Task: estimate the DFT (PBEsol) result for VMn3Ge2C2 (P3m1).
Answer: volume 11 Å³ per atom

Q: What does hybrid DFT (HSE06) give for K2TeI4 (I4/mmm) (remark: doubtful: it includes the strain energy of another functional's geometry)?
A: The formation energy is -1.0 eV per atom.

Q: What does DFT-LDA give for BaAuInGe2 (I4mm) (in the unit cell of BaAuAlGe2)?
A: The density of states within about 0.2 eV of the Fermi level is 0.324 states/eV per atom.

Task: estimate the MACE-MPA-0 (machine-learned potential) result for W2Si3C5 (P3m1).
Answer: formation energy 0.1 eV per atom